{"formula": "rhombohedral Cd2InSbO6", "sg": "R3", "xc": "r²SCAN", "Debye temperature from elastic constants [K]": 440.5}
{"formula": "ZnSc2SnO6", "sg": "R3", "xc": "PBEsol", "Debye temperature from elastic constants [K]": 513.5}
{"formula": "monoclinic AgSeO3", "sg": "P21/m", "xc": "PBEsol", "Debye temperature from elastic constants [K]": 344.8}
{"formula": "hexagonal niobium diboride", "xc": "optB88-vdW", "Debye temperature from elastic constants [K]": 836.0, "lab value": "Debye temperature = 701 K"}
{"formula": "monoclinic Nb2MoSiGe5", "sg": "C2", "xc": "PBEsol", "Debye temperature from elastic constants [K]": 519.9}
{"formula": "orthorhombic Pt5Zn3", "sg": "Pbam", "case": "using the Pt5Al3 cell parameters", "xc": "PBEsol", "Debye temperature from elastic constants [K]": 281.4}
{"formula": "monoclinic InB5P3As3", "sg": "Cm", "xc": "SevenNet-0 (machine-learned potential)", "Debye temperature from elastic constants [K]": 374.8}
{"formula": "orthorhombic NbZr2Ru4Ge2Si2", "sg": "Immm", "xc": "PBEsol", "Debye temperature from elastic constants [K]": 432.4}
{"formula": "monoclinic barium ruthenate (BaRuO3)", "sg": "P21/m", "xc": "HSE06", "Debye temperature from elastic constants [K]": 414.3}
{"formula": "YSb2O4Cl", "sg": "P4/mmm", "xc": "r²SCAN", "Debye temperature from elastic constants [K]": 376.2}
{"formula": "tetragonal Ca2PdH4", "sg": "I4/mmm", "xc": "r²SCAN", "Debye temperature from elastic constants [K]": 409.0}
{"formula": "tetragonal K5AgO2Se", "sg": "P4/mmm", "xc": "HSE06", "Debye temperature from elastic constants [K]": 226.3}
{"formula": "SbInF6", "sg": "R-3", "xc": "GAM", "remark": "doubtful: it relaxed to a cell whose proportions differ from the given one's by over 8%", "Debye temperature from elastic constants [K]": 241.2}
{"formula": "LuFeSi", "sg": "Cmcm", "xc": "PET-OMat-S (machine-learned potential)", "Debye temperature from elastic constants [K]": 341.6}
{"formula": "rhombohedral RbK2Cu3P2", "sg": "R-3m", "xc": "PBEsol", "Debye temperature from elastic constants [K]": 235.8}
{"formula": "monoclinic YCuS2", "sg": "C2/m", "xc": "HSE06", "Debye temperature from elastic constants [K]": 331.2, "harmonic mean of the directional hole effective masses [m_0]": 0.630}
{"formula": "tetragonal Ti2MoNi", "sg": "P4/mmm", "xc": "PBEsol", "Debye temperature from elastic constants [K]": 360.1}
{"formula": "orthorhombic ordered In0.5Al0.5Te", "sg": "Pnma", "xc": "PBEsol", "Debye temperature from elastic constants [K]": 154.6}
{"formula": "TaCoNi2", "sg": "Pmmn", "xc": "EAM (force field)", "Debye temperature from elastic constants [K]": 367.8}
{"formula": "SrLaFeSnO6", "sg": "Pc", "xc": "HSE06", "remark": "not the ground state", "Debye temperature from elastic constants [K]": 505.2}
{"formula": "D0a MoNi3", "xc": "PBEsol", "Debye temperature from elastic constants [K]": 475.7}
{"formula": "trigonal MgZn5Te6", "sg": "P3m1", "xc": "PBEsol", "Debye temperature from elastic constants [K]": 214.9}
{"formula": "LiZnBN2", "sg": "I-4m2", "xc": "PBEsol", "Debye temperature from elastic constants [K]": 434.9}
{"formula": "hexagonal BaAuSn", "sg": "P-6m2", "xc": "PBEsol", "Debye temperature from elastic constants [K]": 166.0}